Calculated properties

3C-silicon carbide (F-43m, #216), vacancy-assisted diffusion of substitutional Sb on Si sites, q=0, unpaired electrons: 1
functional: r2SCAN
Em (3D): 4.64 eV
energy of the highest saddle point for an impurity jump: 3.88 eV

wurtzite gallium nitride, migration of the Zr interstitial, q=+2
functional: RPA+ on r2SCAN's orbitals
remark: this method missed its lab check
(0 0 1) in-plane migration barrier: 1.58 eV

zinc-blende boron nitride, migration of the Zn interstitial, q=0
functional: r2SCAN
remark: At the highest saddle the closed shell isn't the lowest electronic state; this method missed its lab check
Em (3D): 4.33 eV

anatase titanium dioxide, vacancy-assisted diffusion of substitutional Y on Ti sites, q=-5
functional: RPA+ on HSE06's orbitals
remark: The guest and the vacancy have formal charges of one sign, so they may repel, and be kept together only by the definition; this method missed its lab check
Em along [0 1 0]: 2.10 eV

rock-salt sodium hydride, vacancy-mediated H self-diffusion, q=+1
functional: CCSD(T) embedded in RPA+
hopping barrier ΔEm for the shortest site-to-site jump (3.39 Å): 0.50 eV

ZrO2, Ga migration by the vacancy mechanism, monoclinic, on Zr's site, paired with a vacancy of Zr, charge -5
functional: RPA+ on HSE06's orbitals
remark: The guest and the vacancy have formal charges of one sign, so they may repel, and be kept together only by the definition; this method missed its lab check
Em along [0 1 0]: 2.58 eV

zinc-blende ZnSe, migration of the Cl interstitial, q=+1
functional: HSE06
remark: this method missed its lab check
Em (3D): 0.61 eV

zinc-blende ZnS, migration of the Si interstitial, q=+4
functional: RPA+ on HSE06's orbitals
remark: In r2SCAN a form with the displaced host atom further from the guest, or the host further rearranged, lies up to 0.5 eV below the lowest compact form; this method missed its lab check
Em (3D): 2.42 eV

ordered Zr1.5Ti0.5Cu (P4mm, #99), vacancy-mediated Zr self-diffusion, path: the easiest
functional: r2SCAN on a learned potential's paths
migration energy barrier: 0.60 eV

zinc-blende gallium antimonide (F-43m, #216), migration of the Si interstitial, q=+2
functional: r2SCAN
Em (3D): 1.35 eV

β-gallium oxide (C2/m, #12), migration of the Sn interstitial, q=+2
functional: r2SCAN
Em along [0 1 0]: 1.14 eV
(0 0 1) in-plane migration barrier (upper bound): 2.13 eV
migration barrier ΔEm in all three dimensions (upper limit): 2.15 eV

zinc-blende indium phosphide, migration of the La interstitial, q=+3
functional: r2SCAN
Em (3D): 0.85 eV